Computed values

Task: estimate the SevenNet-l3i5 (machine-learned potential) result for V_Si^× (site 5 of 7) in orthorhombic Si (P2221, no. 17) (72-atom cell, from the pure elements).
Answer: formation energy 2.1 eV

Q: What does DFT-PBEsol give for Nb_Ta^× in tetragonal TiTa2NbC4 (P4/mmm, no. 123) (32-atom cell, from the pure elements)?
A: The formation energy is 0.2 eV.